* MgScGaSe4 (P222): WC (remark: doubtful: it includes the strain energy of another functional's geometry) ΔH_mix relative to MgSc2Se4 (P-42m) and MgGa2Se4 (P-42m) 19.01 meV/atom